{"formula": "CIN", "sg": "R3m", "xc": "r²SCAN+D3(BJ)", "elastic constant C33 [GPa]": 90.88, "elastic constant C44 [GPa]": 2.99, "Poisson's ratio (Hill average)": 0.250}